- Mg4CdSe5 [P3m1]: r²SCAN+rVV10 first-order pressure coefficient of the electronic gap 48.5 meV/GPa, calculated band gap volume deformation potential -2.49 eV, calculated derivative of the smallest direct gap with respect to ln V -2.49 eV, bulk modulus under hydrostatic loading 51.2 GPa
- Ca2Mg(BO3)2 [R-3m]: r²SCAN first-order pressure coefficient of the electronic gap 39.4 meV/GPa, calculated band gap volume deformation potential -4.44 eV, calculated derivative of the smallest direct gap with respect to ln V -4.44 eV, bulk modulus under hydrostatic loading 113 GPa
- Rb2Al2O(PO4)2 [P-1]: r²SCAN first-order pressure coefficient of the electronic gap 138 meV/GPa, calculated band gap volume deformation potential -3.84 eV, calculated derivative of the smallest direct gap with respect to ln V -4.35 eV, bulk modulus under hydrostatic loading 27.8 GPa
- Li3Ba2TaN4 [C2/c]: r²SCAN first-order pressure coefficient of the electronic gap 33.3 meV/GPa, calculated band gap volume deformation potential -2.28 eV, calculated derivative of the smallest direct gap with respect to ln V -2.82 eV, bulk modulus under hydrostatic loading 68.3 GPa
- Cs2ScInBr6 [R-3]: r²SCAN+rVV10 first-order pressure coefficient of the electronic gap -205 meV/GPa, calculated band gap volume deformation potential 3.63 eV, calculated derivative of the smallest direct gap with respect to ln V 3.52 eV, bulk modulus under hydrostatic loading 17.7 GPa
- K2Pb2O3 [I213]: r²SCAN first-order pressure coefficient of the electronic gap -74.3 meV/GPa, calculated band gap volume deformation potential 1.82 eV, calculated derivative of the smallest direct gap with respect to ln V 2.02 eV, bulk modulus under hydrostatic loading 24.5 GPa
- YMnAlO5 [Pbam]: r²SCAN+U first-order pressure coefficient of the electronic gap 22.5 meV/GPa, calculated band gap volume deformation potential -4.36 eV, calculated derivative of the smallest direct gap with respect to ln V -4.14 eV, d ln M/d ln V 0.38, bulk modulus under hydrostatic loading 194 GPa
- LaNiBi [F-43m]: r²SCAN first-order pressure coefficient of the electronic gap 6.5 meV/GPa, calculated band gap volume deformation potential -0.50 eV, calculated derivative of the smallest direct gap with respect to ln V -6.47 eV, bulk modulus under hydrostatic loading 76.7 GPa
- SrGaSbO [P63mc]: r²SCAN first-order pressure coefficient of the electronic gap 2.7 meV/GPa, calculated band gap volume deformation potential -0.14 eV, calculated derivative of the smallest direct gap with respect to ln V -3.40 eV, bulk modulus under hydrostatic loading 51.0 GPa
- C14H14CdN6O3S2 [C2/c]: r²SCAN+rVV10 first-order pressure coefficient of the electronic gap -87.3 meV/GPa, calculated band gap volume deformation potential 1.35 eV, calculated derivative of the smallest direct gap with respect to ln V 1.35 eV, bulk modulus under hydrostatic loading 15.4 GPa
- CsNbO(SO4)2 [Pnma]: r²SCAN first-order pressure coefficient of the electronic gap -2.5 meV/GPa, calculated band gap volume deformation potential 0.04 eV, calculated derivative of the smallest direct gap with respect to ln V 0.05 eV, bulk modulus under hydrostatic loading 17.4 GPa
- Cs2TiF6 [Fm-3m]: r²SCAN first-order pressure coefficient of the electronic gap 16.2 meV/GPa, calculated band gap volume deformation potential -0.28 eV, calculated derivative of the smallest direct gap with respect to ln V -0.30 eV, bulk modulus under hydrostatic loading 17.4 GPa
- C7H10F6O3 [P21]: r²SCAN+rVV10 first-order pressure coefficient of the electronic gap 113 meV/GPa, calculated band gap volume deformation potential -1.28 eV, calculated derivative of the smallest direct gap with respect to ln V -2.11 eV, bulk modulus under hydrostatic loading 11.3 GPa
- C16H12N2O6Zn [P-1]: r²SCAN+rVV10 first-order pressure coefficient of the electronic gap 56.8 meV/GPa, calculated band gap volume deformation potential -1.11 eV, calculated derivative of the smallest direct gap with respect to ln V -1.24 eV, bulk modulus under hydrostatic loading 19.5 GPa
- Ag2GeSiTe4 [Fmm2]: r²SCAN+rVV10 first-order pressure coefficient of the electronic gap 2.2 meV/GPa, calculated band gap volume deformation potential -0.08 eV, calculated derivative of the smallest direct gap with respect to ln V -0.67 eV, bulk modulus under hydrostatic loading 37.1 GPa
- Cr2XeF10 [P-1]: r²SCAN+U+rVV10 first-order pressure coefficient of the electronic gap -5.2 meV/GPa, calculated band gap volume deformation potential 0.11 eV, calculated derivative of the smallest direct gap with respect to ln V 0.34 eV, d ln M/d ln V 0.02, bulk modulus under hydrostatic loading 21.1 GPa
- Au2SiTe3 [Cc]: r²SCAN+rVV10 first-order pressure coefficient of the electronic gap -49.8 meV/GPa, calculated band gap volume deformation potential 1.46 eV, calculated derivative of the smallest direct gap with respect to ln V 1.42 eV, bulk modulus under hydrostatic loading 29.4 GPa
- Tl2CdGeS4 [I-42m]: r²SCAN+rVV10 first-order pressure coefficient of the electronic gap -69.7 meV/GPa, calculated band gap volume deformation potential 2.43 eV, calculated derivative of the smallest direct gap with respect to ln V 2.43 eV, bulk modulus under hydrostatic loading 34.9 GPa
- C4H4Li2O6 [C2221]: r²SCAN+rVV10 first-order pressure coefficient of the electronic gap -70.1 meV/GPa, calculated band gap volume deformation potential 2.08 eV, calculated derivative of the smallest direct gap with respect to ln V 2.51 eV, bulk modulus under hydrostatic loading 29.6 GPa
- LaP5 [P21/m]: r²SCAN first-order pressure coefficient of the electronic gap -38.2 meV/GPa, calculated band gap volume deformation potential 1.27 eV, bulk modulus under hydrostatic loading 33.1 GPa
- Cu2MnSiSe4 [I-42m]: r²SCAN first-order pressure coefficient of the electronic gap 44.3 meV/GPa, calculated band gap volume deformation potential -3.01 eV, calculated derivative of the smallest direct gap with respect to ln V -3.01 eV, d ln M/d ln V 0.09, bulk modulus under hydrostatic loading 68.1 GPa
- β-Ag3VO4: r²SCAN first-order pressure coefficient of the electronic gap -16.5 meV/GPa, calculated band gap volume deformation potential 1.40 eV, calculated derivative of the smallest direct gap with respect to ln V 1.71 eV, bulk modulus under hydrostatic loading 84.9 GPa
- C15H15Br2Cu2N3O3 [P-1]: r²SCAN+rVV10 first-order pressure coefficient of the electronic gap -39.2 meV/GPa, calculated band gap volume deformation potential 0.58 eV, calculated derivative of the smallest direct gap with respect to ln V 0.58 eV, bulk modulus under hydrostatic loading 14.8 GPa
- SnGe3S4 [Pm]: r²SCAN+rVV10 first-order pressure coefficient of the electronic gap -61.6 meV/GPa, calculated band gap volume deformation potential 1.70 eV, calculated derivative of the smallest direct gap with respect to ln V 0.99 eV, bulk modulus under hydrostatic loading 27.7 GPa
- Ba6Hf5S16 [I4/mmm]: r²SCAN+rVV10 first-order pressure coefficient of the electronic gap -38.9 meV/GPa, calculated band gap volume deformation potential 2.95 eV, calculated derivative of the smallest direct gap with respect to ln V 3.40 eV, bulk modulus under hydrostatic loading 76.0 GPa
- Ag2HgGeTe2Se2 [C2]: r²SCAN+rVV10 first-order pressure coefficient of the electronic gap 174 meV/GPa, calculated band gap volume deformation potential -5.57 eV, calculated derivative of the smallest direct gap with respect to ln V -5.57 eV, bulk modulus under hydrostatic loading 32.1 GPa
- olivine MgMnGeO4: r²SCAN+U first-order pressure coefficient of the electronic gap -18.9 meV/GPa, calculated band gap volume deformation potential 2.25 eV, calculated derivative of the smallest direct gap with respect to ln V 2.10 eV, d ln M/d ln V 0.07, bulk modulus under hydrostatic loading 119 GPa
- KCd(CO3)F [P-6c2]: r²SCAN first-order pressure coefficient of the electronic gap 19.7 meV/GPa, calculated band gap volume deformation potential -0.99 eV, calculated derivative of the smallest direct gap with respect to ln V -0.79 eV, bulk modulus under hydrostatic loading 50.4 GPa
- CsAsOF4 [P21/c]: r²SCAN first-order pressure coefficient of the electronic gap 50.6 meV/GPa, calculated band gap volume deformation potential -0.91 eV, calculated derivative of the smallest direct gap with respect to ln V -1.34 eV, bulk modulus under hydrostatic loading 18.0 GPa
- PdRuF6 [P-31c]: r²SCAN first-order pressure coefficient of the electronic gap 6.7 meV/GPa, calculated band gap volume deformation potential -0.32 eV, calculated derivative of the smallest direct gap with respect to ln V -0.19 eV, d ln M/d ln V 0.15, bulk modulus under hydrostatic loading 47.3 GPa
- Li2BaMg(PO4)2 [P-3]: r²SCAN first-order pressure coefficient of the electronic gap 89.0 meV/GPa, calculated band gap volume deformation potential -8.33 eV, calculated derivative of the smallest direct gap with respect to ln V -8.11 eV, bulk modulus under hydrostatic loading 93.6 GPa
- La4O4S3 [Amm2]: r²SCAN first-order pressure coefficient of the electronic gap 15.4 meV/GPa, calculated band gap volume deformation potential -1.30 eV, calculated derivative of the smallest direct gap with respect to ln V -1.30 eV, bulk modulus under hydrostatic loading 84.5 GPa